Computed values

compound  symmetry  system  method  remark  result
CaCdSi  P4/nmm  -  PET-OMAD-S (machine-learned potential)  without LO-TO splitting  highest zone-center phonon 269 cm-1
orthorhombic Sc2Ni2Si  Immm, no. 71  -  LDA  -  volume 14.5 Å³/atom
Y2PtCu  Amm2  -  HSE06  -  formation energy -0.87 eV/atom
Fe4SbAs  Imma  -  PBEsol  -  volume 13.9 Å³/atom
rhombohedral Hg2Cd3S5  R3m, no. 160  keeping the Hg2Zn3S5 lattice  HSEsol  -  calculated band gap 1.43 eV
cubic LiRh2Mg  Fm-3m, no. 225  -  r2SCAN  -  formation energy -0.16 eV/atom
trigonal Mg2Au3Sb  P-3m1, no. 164  keeping the Mg2Ir3Sb lattice  LDA  -  density of states within about 0.2 eV of the Fermi level 0.286 states/eV per atom
monoclinic Ag2GaBSe2S2  C2, no. 5  -  r2SCAN+D3(BJ)  -  volume 19.9 Å³/atom
cubic CeAg2In  Fm-3m, no. 225  -  r2SCAN  -  lowest optical phonon at the zone centre (negative if imaginary) 83.56 cm⁻¹
LiNbSe3  R3c  -  MS-B86bl  -  volume 22.8 Å³/atom
rhombohedral Mn4HgSTe4  R3m, no. 160  -  r2SCAN  not the ground state  magnetic moment 2.00 μB/atom
CsBrF2  R-3m  +1.5% biaxial strain in the (0001) plane  r2SCAN  without LO-TO splitting  highest zone-center phonon 451 cm-1
orthorhombic Sr2Ru2NiIrAs4  C222, no. 21  biaxially strained by -3.6% in the (010) plane  PBEsol  -  density of states within about 0.2 eV of the Fermi level 0.472 states/eV per atom; energy relative to the unstrained cell 25.02 meV/atom; mean in-plane stress, positive in tension -6.160 GPa
tetragonal MoCuZn  P4mm, no. 99  keeping the MoIrZn lattice  PBEsol  -  resistivity times mean free path, ρλ (along c) 15.23 10⁻¹⁶ Ω m²
rhombohedral InAl4P3As2  R3m, no. 160  4.5 GPa  LDA  -  volume 20.8 Å³/atom
cubic TaAlW2  Fm-3m, no. 225  -  PBEsol  -  density of states within about 0.2 eV of the Fermi level 0.927 states/eV per atom; mean Fermi velocity 4.331 10⁵ m/s; shear modulus (Hill average) 55.29 GPa; Young's modulus (Hill average) 153.7 GPa; elastic constant C11 248.7 GPa; elastic constant C12 223.1 GPa